Simulation summary

[r²SCAN] Cu2B2SeS3 in C2, no. 5: electron mass (at 3° from c) = 0.37 m_e, electron mass (along b) = 0.38 m_e, electron mass (at 3° from the normal to the bc plane) = 0.73 m_e
[r2SCAN+rVV10] BeBa2Sb2 in Ibam, no. 72: electron mass (along c) = 0.20 m_e, electron mass (along b) = 0.89 m_e, electron mass (along a) = 1.1 m_e
[r2SCAN+rVV10] C7H6K3N3O4PbS3 in P2_1/m, no. 11: electron mass (at 2° from a) = 0.57 m_e, electron mass (at 2° from the normal to the ab plane) = 5.6 m_e, electron mass (along b) = 42 m_e
[r2SCAN+rVV10] C10H10CuN2O6P2 in P-1: electron mass (along a) = 8.7 m_e, electron mass (at 11° from [01−1]) = 42 m_e
[r²SCAN] CrSrN2 in P2_1/c, no. 14: electron mass (along c) = 0.61 m_e, electron mass (normal to the bc plane) = 5.7 m_e, electron mass (along b) = 7.0 m_e
[r²SCAN] PdYbF6 in R-3, no. 148: electron mass (in the ab plane) = 11 m_e, electron mass (along c) = 8.6 m_e
[r2SCAN+rVV10] MgCl2·12H2O in P2_1/c, no. 14: electron mass (at 2° from a) = 0.53 m_e, electron mass (along b) = 0.54 m_e, electron mass (at 2° from the normal to the ab plane) = 0.55 m_e
[r²SCAN] Na4Y3CrS8 in R-3m: electron mass (in the ab plane) = 0.99 m_e, electron mass (along c) = 1.7 m_e
[r²SCAN] Ac2O2S in P-3m1: electron mass (in the ab plane) = 0.47 m_e, electron mass (along c) = 0.51 m_e
[r2SCAN+U] Mn3TiSb2(PO4)6 in P1: electron mass (at 10° from [011]) = 2.2 m_e, electron mass (at 12° from [110]) = 4.6 m_e, electron mass (at 8° from [101]) = 10 m_e
[r2SCAN+rVV10] C11H8IN3O2 in P-1, no. 2: electron mass (at 29° from the normal to the bc plane) = 4.4 m_e, electron mass (at 12° from c) = 8.6 m_e, electron mass (at 14° from [1−10]) = 11 m_e
[r2SCAN+U] Al3CoO6 in R3, no. 146: electron mass (in the ab plane) = 4.9 m_e, electron mass (along c) = 4.9 m_e
[r2SCAN+U] CrYO3 in R-3c, no. 167: electron mass (in the ab plane) = 1.2 m_e, electron mass (along c) = 1.4 m_e
[r2SCAN+rVV10] AlSbI6 in C2/m: electron mass (at 24° from [101]) = 0.64 m_e, electron mass (along b) = 1.5 m_e, electron mass (at 19° from [10−1]) = 1.9 m_e
[r2SCAN+rVV10] PuAc3Cs3S8 in R-3m, no. 166: electron mass (in the ab plane) = 14 m_e
[r2SCAN+U+rVV10] CdMn2Cl6 in P-31m: electron mass (in the ab plane) = 0.55 m_e, electron mass (along c) = 0.81 m_e
[r2SCAN+U] Mn3Ni3Te2O16 in Cm, no. 8: electron mass (along b) = 1.1 m_e, electron mass (along a) = 6.1 m_e
[r2SCAN+rVV10] CdBiO2I in P2_1/m, no. 11: electron mass (at 3° from the normal to the bc plane) = 0.35 m_e, electron mass (at 3° from c) = 0.58 m_e, electron mass (along b) = 1.1 m_e
[r2SCAN+U] LiMnPO5H in P-1, no. 2: electron mass (at 20° from [111]) = 1.2 m_e, electron mass (at 14° from c) = 1.6 m_e
[r²SCAN] Cs2KCmF6 in P-1: electron mass (at 4° from [1−10]) = 25 m_e, electron mass (at 5° from [110]) = 25 m_e, electron mass (at 3° from the normal to the ab plane) = 28 m_e
[r2SCAN+rVV10] Cu(NH3)2CO3 in P21/c: electron mass (along b) = 30 m_e
[r2SCAN+rVV10] Nb3TeI3Cl4 in P3m1, no. 156: electron mass (in the ab plane) = 3.7 m_e, electron mass (along c) = 1.3 m_e
[r2SCAN+rVV10] Ca2TeS in R-3m, no. 166: electron mass (in the ab plane) = 0.39 m_e, electron mass (along c) = 0.41 m_e
[r²SCAN] KGeH2F8 in P-1, no. 2: electron mass (at 8° from the normal to the ac plane) = 7.5 m_e, electron mass (at 5° from a) = 49 m_e